r²SCAN run on Zr3Hf3CN3 (P1), point defect Va_Hf^{0} (site 3 of 3), periodic cell with 30 atoms finished: electronic density of states near the Fermi level (within about 0.4 eV) = 0.435 states/eV per atom
vdW-DF-cx run on In3Se2S2 (Imma) finished: electronic density of states near the Fermi level (within about 0.4 eV) = 0.310 states/eV per atom